1. trigonal Bi2ZrHf3P2 [P3m1], (11-20)-oriented surface, 5.7 Å film: DFT-r2SCAN mean nearest-neighbour distance 2.582 Å, distance between the top and bottom atomic planes of the slab 4.769 Å, shortest nearest-neighbor distance 2.426 Å